| formula | symmetry | system | method | remark | smallest-magnitude principal value of the ¹¹B hyperfine tensor [MHz] | intermediate-magnitude principal value of A(¹¹B) [MHz] | largest-magnitude principal value of A(¹¹B) [MHz] | core spin-polarisation contribution to the ¹¹B Fermi contact term [MHz] |
|---|---|---|---|---|---|---|---|---|
| Si2N2O | Cmc21 | B on Si's site next to C on N's site, charge -1, spin 1/2, about C1 symmetry, nucleus: B with 1 O at 1.49 Å, 2 N at 1.60 Å and 1 C at 1.63 Å, part of the defect, 1.63 Å from the atom with the most spin | HSE06 | in a test radical the isotropic part was over 25% off the all-electron value | -19.9 | -23.6 | -25.3 | 1.97 |